DFT results

Within DFT-LDA, Ta₂TiCo₉ (space group P-3m1) is found to have a calculated bandgap energy of 0.0 eV.

Within WC, CaMgPtGe₂ (space group I-4m2) is found to have a calculated bandgap energy of 0.0 eV.

CaLaIrCu (space group P3m1) was studied in HSE06 hybrid DFT, where its calculated bandgap energy equals 0.0 eV.

Within HISS, tetragonal rutile SnO₂ (biaxial ε∥ = +3.6%, (110) plane) is found to have a calculated bandgap energy of 3.2 eV. As measured, unstrained SnO2 (rutile, P42/mnm) has a band gap of 3.7 eV.